First-principles data

bond-breaking step HCOOH* → CHOH* + O* on iodine-precovered molybdenum (110), 5.3 I nm⁻², supercell area of 1.12 nm² | harmonic transition-state theory on optB88-vdW//rev-vdW-DF2 (remark: the same calculation in rev-vdW-DF2 missed its lab check on clean surfaces' barriers) | log10(k_f/s⁻¹) at 200 °C: 11.8 | log10(k_f/s⁻¹) at 300 °C: 12.1 | log10(k_f/s⁻¹) at 400 °C: 12.3 | 300 °C reverse rate constant per site at unit coverages, log10(k/s⁻¹): 2.6
the reaction (CH3)3CNH2* → CH3C(CH2)(CH3)NH2* + H* on Ru(0001) precovered with 1.3 dmbd per nm², 1.59 nm² cell, dmbd: 2,3-dimethylbutadiene | harmonic transition-state theory on rev-vdW-DF2 (remark: this method missed its lab check on clean surfaces' barriers; may be too fast, as any rise to the separated fragments isn't counted) | log10(k_f/s⁻¹) at 200 °C: 7.3 | log10(k_f/s⁻¹) at 300 °C: 8.2 | log10(k_f/s⁻¹) at 400 °C: 8.8
surface reaction SiH3Cl_ad → SiH3_ad + Cl_ad on Si-terminated Mo3Si(110) in the presence of 17.0 coadsorbed O per nm², supercell area of 1.35 nm² | harmonic transition-state theory on RPBE//rev-vdW-DF2 (remark: the surface itself rearranges; the layer rearranges into a lower form than its reference; it may split as it lands; the layer has a lower arrangement that the search missed; the barrier may be too high, as the path starts above the reactants' lowest state; counts from the reactant's rearranged layer; the top may be too high, as its layer is in a higher form than the reactant's; the search may have missed a lower arrangement of the layer; may include a further rebuilding of the surface; the reactant is unbound in this method, so this means little) | log10(k_f/s⁻¹) at 200 °C: -24.7 | log10(k_f/s⁻¹) at 300 °C: -18.4 | log10(k_f/s⁻¹) at 400 °C: -14.0
reaction Ir(MeCp)(cod)* + H* → Ir(cod)* + MeCpH* on Ir(100), MeCpH: 1-methylcyclopentadiene, cod: 1,5-cyclooctadiene | harmonic transition-state theory on rev-vdW-DF2 (remark: this method missed its lab check on barriers; the path may rise further; only an estimate, as no saddle converged) | log10 of the forward rate coefficient in s⁻¹ per surface site at 200 °C, for unit coverages of the reactants: 11.2 | log10 of the forward rate coefficient in s⁻¹ per surface site at 300 °C, for unit coverages of the reactants: 11.3 | log10 of the forward rate coefficient in s⁻¹ per surface site at 400 °C, for unit coverages of the reactants: 11.4 | 300 °C reverse rate constant per site at unit coverages, log10(k/s⁻¹): -16.1
reaction H2O2* → 2 OH* on Rh(111) precovered with 1.9 (EtCp) per nm², supercell area of 1.57 nm² | harmonic transition-state theory on RPBE//rev-vdW-DF2 | log10(k_f/s⁻¹) at 200 °C: 9.0 | log10(k_f/s⁻¹) at 300 °C: 9.7 | log10(k_f/s⁻¹) at 400 °C: 10.1 | 300 °C reverse rate constant per site at unit coverages, log10(k/s⁻¹): -8.5
the reaction Al(N(CH3)2)3* → Al(N(CH3)2)2* + N(CH3)2* on Al-terminated RuAl(100) precovered with 1.9 Me-amd per nm², 1.61 nm² cell, Me-amd: N,N'-dimethylacetamidinate | harmonic transition-state theory on RPBE//rev-vdW-DF2 (remark: may be too fast, as any rise to the separated fragments isn't counted; the reactant is unbound in this method, so this means little) | log10(k_f/s⁻¹) at 200 °C: 5.5 | log10(k_f/s⁻¹) at 300 °C: 6.8 | log10(k_f/s⁻¹) at 400 °C: 7.8
the reaction NiCl2* → NiCl* + Cl* on Al/Ni-terminated NiAl(110) precovered with 3.2 CH3CH(CH2)CH3 per nm², 0.94 nm² cell | harmonic transition-state theory on rev-vdW-DF2 (remark: this method missed its lab check on clean surfaces' barriers; it may split as it lands) | log10(k_f/s⁻¹) at 200 °C: 9.0 | log10(k_f/s⁻¹) at 300 °C: 9.8 | log10(k_f/s⁻¹) at 400 °C: 10.3
reaction Ti(CH3)2Cp2* → Ti(CH2)(CH3)Cp2* + H* on Si-terminated C54-TiSi2(111) precovered with 3.9 N(CH3)2 per nm², supercell area of 1.82 nm² | harmonic transition-state theory on rev-vdW-DF2 (remark: this method missed its lab check on clean surfaces' barriers; the barrier may be too high, as the path starts above the reactants' lowest state; the layer rearranges into a higher form than its reference, and a lower one may exist; the search may have missed a lower arrangement of the layer; only an estimate, as no saddle converged; may be too fast, as any rise to the separated fragments isn't counted) | log10(k_f/s⁻¹) at 200 °C: -11.0 | log10(k_f/s⁻¹) at 300 °C: -7.1 | log10(k_f/s⁻¹) at 400 °C: -4.4 | base-10 logarithm of the reaction probability per incident gas molecule at 300 °C, if not blocked by the layer: -20.1
surface reaction SiHF_ads → SiF_ads + H_ads on single-crystal Pt(111) | harmonic transition-state theory on RPBE//rev-vdW-DF2 (remark: the saddle is mainly another motion than the bond's breaking) | log10(k_f/s⁻¹) at 200 °C: 11.8 | log10(k_f/s⁻¹) at 300 °C: 11.9 | log10(k_f/s⁻¹) at 400 °C: 12.0 | 300 °C reverse rate constant per site at unit coverages, log10(k/s⁻¹): 5.0
reaction Mo((CH3)3CN)2(N(CH3)2)2* → Mo(CH3C(CH2)(CH3)N)((CH3)3CN)(N(CH3)2)2* + H* on Si-terminated tetragonal MoSi2(112) precovered with 3.6 I per nm², supercell area of 1.65 nm² | harmonic transition-state theory on r²SCAN+rVV10//rev-vdW-DF2 (remark: the same calculation in rev-vdW-DF2 missed its lab check on clean surfaces' barriers; the barrier may be too high, as the path starts above the reactants' lowest state; may be too fast, as any rise to the separated fragments isn't counted) | log10(k_f/s⁻¹) at 200 °C: -7.2 | log10(k_f/s⁻¹) at 300 °C: -3.7 | log10(k_f/s⁻¹) at 400 °C: -1.1
step ZrI4* + AlI2* → AlI3* + ZrI3* on ZrAl3(110) (D0_23 structure, Al-terminated) | harmonic transition-state theory on rev-vdW-DF2 (remark: this method missed its lab check on barriers; only an estimate, as no saddle converged; further bonds break past the saddle) | log10 of the forward rate coefficient in s⁻¹ per surface site at 200 °C, for unit coverages of the reactants: 7.7 | log10 of the forward rate coefficient in s⁻¹ per surface site at 300 °C, for unit coverages of the reactants: 8.6 | log10 of the forward rate coefficient in s⁻¹ per surface site at 400 °C, for unit coverages of the reactants: 9.2 | 300 °C reverse rate constant per site at unit coverages, log10(k/s⁻¹): 11.2
reaction AlH(Cp)* → AlH* + (Cp)* on Al-terminated Ni2Al3(10-11) | harmonic transition-state theory on r²SCAN+rVV10//rev-vdW-DF2 (remark: the same calculation in rev-vdW-DF2 missed its lab check on barriers) | log10(k_f/s⁻¹) at 200 °C: 8.1 | log10(k_f/s⁻¹) at 300 °C: 8.9 | log10(k_f/s⁻¹) at 400 °C: 9.5 | 300 °C reverse rate constant per site at unit coverages, log10(k/s⁻¹): 3.5